First-principles data

When the (0001) CoAl3 surface (space group #194) (slab thickness = 7.5 Å) is calculated with DFT-PBEsol, the density of states within about 0.2 eV of the Fermi energy is 0.620 states/eV per atom.
When Cu2SnBi (space group #164) is calculated with r2SCAN-L, the density of states within about 0.2 eV of the Fermi energy is 0.402 states/eV per atom.
When the (110) AuSn surface (space group #123) (slab thickness = 19.5 Å) is calculated with PBEsol+D3(BJ), the density of states within about 0.2 eV of the Fermi energy is 0.412 states/eV per atom.
We ran DFT-PBEsol on the (11-20) Sr6Pt2Au surface (space group #162) (slab thickness = 7.4 Å) and found that its density of states within about 0.2 eV of the Fermi energy is 0.636 states/eV per atom.